ilmenite-type GeO3Zn in R-3 was studied in GAM, where its computed largest eigenvalue gap in the neighborhood of the Fermi level equals 2.252 eV and its computed HOMO-LUMO energy gap ΔEHL equals 2.252 eV.
tetragonal Co3Ir2Pt in P4/mmm was studied in PET-OMat-S (machine-learned potential), where its G_VRH equals 129.6 GPa, its polycrystalline Young's modulus (Hill) equals 298.5 GPa, its elastic stiffness constant C11 equals 355.1 GPa, its elastic stiffness constant C12 equals -8.59 GPa, its elastic stiffness constant C13 equals 83.03 GPa and its elastic stiffness constant C33 equals 258.9 GPa.
Within SevenNet-0 (machine-learned potential), rhombohedral SeSiY2 in R-3m is found to have a formation energy of -1.32 eV/atom.
Indium substituting for platinum in L12 Fe3Pt (on 1 of 8 sublattice sites) was studied in r2SCAN meta-GGA (remark: doubtful), where its total magnetization of the cell equals 73.02 μ_B.